gaseous CdMe2, name: dimethylcadmium by ωB97X-D3(BJ) => zero-point energy 1.922 eV
rutile GeO2, Ga_i, in the lowest-energy configuration along its migration path by HSE06 hybrid DFT (remark: a rival form or path lies close; not checked against measurements) => lowest principal value of the elastic dipole (positive if it expands the crystal) (charge +3, Fermi level at the valence band top) 24.4 eV, middle principal value of the elastic dipole (positive if it expands the crystal) (charge +3, Fermi level at the valence band top) 24.6 eV, highest principal value of the elastic dipole (positive if it expands the crystal) (charge +3, Fermi level at the valence band top) 43.0 eV
clean MgO(100) surface, one impact of a neutral 35 eV Ar atom, incident along the normal, on a line that passes 1.09 Å from O at the top and 1.11 Å from Mg at the top, slab at 0 K, depths below the host's highest atom, negative above it by r2SCAN molecular dynamics (remark: the total energy wasn't well conserved; one trajectory, not a mean) => kinetic energy of the projectile (at 28 fs) 8.59 eV, kinetic energy of the projectile (at 42.1 fs) 2.22 eV, kinetic energy of the projectile (at 113 fs) 2.20 eV, kinetic energy of the projectile (at 141.8 fs) 5.45 eV, kinetic energy of the projectile (at 176.4 fs) 7.25 eV, kinetic energy of the projectile (at 198.3 fs) 7.27 eV
3C-SiC in F-43m, Rh on Si's site, in its lowest form at each charge by r2SCAN meta-GGA (remark: not checked against measurements) => lowest principal value of the elastic dipole (positive if it expands the crystal) (charge 0) 5.5 eV, middle principal value of the elastic dipole (positive if it expands the crystal) (charge 0) 5.5 eV, highest principal value of the elastic dipole (positive if it expands the crystal) (charge 0) 10.8 eV
diamond cubic Si, V_Si-V_Si associate, charge -1, spin 1/2, about Cs symmetry, nucleus: Si with 4 Si at 2.35 to 2.37 Å, 8.86 Å from the atom with the most spin, mean of 2 alike by r2SCAN on HSE06 geometries (remark: the ground state is unsure; may not be the lowest state of this charge; may be spin-contaminated; not the lowest state that a search found; the isotropic part lacks core polarization) => isotropic ²⁹Si hyperfine coupling a 25.6 MHz, axial ²⁹Si hyperfine coupling b (A∥ = a + 2b) 3.58 MHz
PtSe2 bilayer with antiparallel layers shifting laterally from AbC AcB to AbC BaC stacking order, 8 GPa out-of-plane compression, bottom-to-top site notation, anions capitalized by rev-vdW-DF2 (remark: not checked against measurements; sensitive to the choice of valence shells) => sliding barrier 98.26 meV per unit cell, sliding barrier per area 8.231 meV/Å², peak interlayer shear stress 1898 MPa
the reaction SiHOC(CF3)(CHC(CF3)(O))* → SiOC(CF3)(CHC(CF3)(O))* + H* on Ir(111) by rev-vdW-DF2 (remark: not checked against measurements) => reaction energy (each species adsorbed separately) -0.02 eV
amorphous InGaZnO_x (In/Ga/Zn molar ratio 2/1/3), O atom (of a hydroxyl; neighbours Zn at 2.07 Å (which has 5 O), In at 2.23 Å (6 O), In at 2.30 Å (6 O); H at 0.986 Å; 0.99 Å from the defect) at interstitial H (charge +1; as a hydroxyl; nearest metals In at 2.3 Å, Zn at 2.5 Å, In at 2.6 Å, Zn at 3.0 Å and In at 3.1 Å) by r2SCAN ΔSCF (remark: a learned potential made the glass; without the cell's charged background, about 0.2 eV higher per unit of positive charge) => core-level O 1s binding-energy shift (relative to its element's mean in the defect-free film) 1.03 eV